DFT results

DFT (r2SCAN) run on wadsleyite (Mg2O4Si), Mo replacing Mg (site 2 of 3), substituted fraction x = 1/16 finished: calculated maximum gap around the Fermi energy = 3.126 eV, calculated highest occupied to lowest unoccupied eigenvalue gap = 1.192 eV; vs experimental value: undoped Mg2O4Si (forsterite, Pnma): band gap 8.8 eV (298 K, approximate value)